Simulation summary

[LDA] RbK2H2F(100) slab [#139], 7.9 Å thin film: CBM depth below vacuum = 1.11 eV
[vdW-DF3-opt1] CaPb2Te3(010) slab [#71], 16.0 Å thin film: CBM depth below vacuum = 3.64 eV
[HSE12s+SOC] Y2SnTe4 [C2/m], (001) surface, 20.3 Å film: CBM depth below vacuum = 4.44 eV
[r²SCAN] LiCrBr4 [P2/m], sheet, 2 layers: CBM depth below vacuum = 5.38 eV
[GGA-PBEsol] Lu2ZrO5(001) slab [#63], 5.4 Å thin film: CBM depth below vacuum = 1.64 eV
[r²SCAN] Y6NiBr10(001) slab [#2], 8.3 Å thin film: CBM depth below vacuum = 3.21 eV
[PBEsol+D3(BJ)] CdHgS2(10-10) slab [#166], 7.1 Å thin film: CBM depth below vacuum = 4.76 eV
[LDA] CrS2 [#160], two-dimensional (2D) nanosheet, 1-layer-thick film: CBM depth below vacuum = 4.97 eV
[r2SCAN+D4] Li2O(001) slab [#136], 4.6 Å thin film: CBM depth below vacuum = 1.77 eV
[N12-SX] NaIBr3(100) slab [#2], 11.1 Å thin film: CBM depth below vacuum = 4.47 eV
[HSE] ZrTi2Se6, neutral Ti vacancy in a sheet, 27-atom cell (remark: doubtful): CBM depth below vacuum = 4.98 eV
[WC] BaCaGe(100) slab [#62], 4.2 Å thin film: CBM depth below vacuum = 0.72 eV
[r2SCAN+rVV10] PbSeO4(001) slab [#14], 7.0 Å thin film: CBM depth below vacuum = 3.85 eV
[GGA-PBEsol] Cs5HF4(110) slab [#87], 13.4 Å thin film: CBM depth below vacuum = 0.63 eV
[r²SCAN] Rb2PBr5(100) slab [#107], 19.3 Å thin film: CBM depth below vacuum = 3.41 eV
[HSE12s] K2NaTiOF5(100) slab [#107], 8.8 Å thin film: CBM depth below vacuum = 2.09 eV